Simulation summary

Q: What does HSE06 give for B_i in tungstia (P2_1/c, #14) (with the pure elements as reservoirs) (remark: a lower state may be missing; not checked against measurements)?
A: The defect formation enthalpy with the Fermi energy at midgap is -5.92 eV, the most stable charge state with the Fermi level at midgap is 3 e, the energy of formation for net charge +3 with the electron chemical potential at the VBM is -10.58 eV and the energy of formation for net charge +1 with the electron chemical potential at the VBM is -5.45 eV.

Q: What does r2SCAN with HSE06 band edges give for Nb on Zn's site in ZnInGaO4 (R3m) (with the pure elements as reservoirs) (remark: an unsure finite-size correction; not checked against measurements)?
A: The defect formation enthalpy with the Fermi energy at midgap is -5.26 eV and the most stable charge state with the Fermi level at midgap is 3 e.

Task: estimate the HSE06 result for P on Si's site in α-quartz SiO2 (P3221) (with the pure elements as reservoirs) (remark: not checked against measurements).
Answer: defect formation enthalpy with the Fermi energy at midgap 2.71 eV, most stable charge state with the Fermi level at midgap 1 e, energy of formation for net charge +1 with the electron chemical potential at the VBM -1.20 eV and energy of formation for net charge -1 with the electron chemical potential at the VBM 10.56 eV

Task: estimate the rev-vdW-DF2 with HSE06 band edges result for N_P in gallium monophosphide (with the pure elements as reservoirs) (remark: not checked against measurements).
Answer: defect formation enthalpy with the Fermi energy at midgap 0.81 eV and most stable charge state with the Fermi level at midgap 0.00 e

Task: estimate the r2SCAN with HSE06 band edges result for Mn on Zr's site in ZrO2 (P42/nmc) (in the growth that favours it most, with chemical potentials relative to the elements of -2.88 eV for Mn and -7.84 eV for Zr) (remark: not checked against measurements).
Answer: defect formation enthalpy with the Fermi energy at midgap 1.16 eV

Q: What does rev-vdW-DF2 with HSE06 band edges give for S on Se's site in 2H-WSe2 (P63/mmc) (with the pure elements as reservoirs) (remark: not checked against measurements)?
A: The defect formation enthalpy with the Fermi energy at midgap is -0.47 eV and the most stable charge state with the Fermi level at midgap is 0.00 e.

Task: estimate the r2SCAN+rVV10 with HSE06 band edges result for Y_Sn in alpha-tin(II) oxide (with the pure elements as reservoirs) (remark: an unsure finite-size correction; not checked against measurements).
Answer: defect formation enthalpy with the Fermi energy at midgap -3.94 eV and most stable charge state with the Fermi level at midgap 1 e

Task: estimate the rev-vdW-DF2 with HSE06 band edges result for Mo_i in trigonal lithium metaniobate (with the pure elements as reservoirs) (remark: a lower state may be missing; an unsure finite-size correction; the guest may have taken a host atom's site; not checked against measurements).
Answer: defect formation enthalpy with the Fermi energy at midgap -2.48 eV and most stable charge state with the Fermi level at midgap 6 e